Calculated properties

Formula & Symmetry & Functional & Computed electronic band gap [eV] \\
\hline
LiAuH2S2 & Pm & PBE0 & 2.29 \\